Calculated properties

With PBEsol, we obtain for rock-salt CaTe a formation enthalpy of -1.66 eV/atom. Measurements on CaTe (Fm-3m) find a formation enthalpy of -263.6 kJ/mol, or -1.366 eV/atom (B1, 298.15 K).
Calculations on monoclinic SrGa2O4 (strontium gallium oxide) in P21/c with BLYP yield a formation enthalpy of -2.30 eV/atom.